Computed values

We ran PET-MAD-S 1.6 (machine-learned potential) on CGe3Si4 (space group Cm) and found that its E_mix (ref. SiGe and SiC, both P63mc) is 307.7 meV per atom.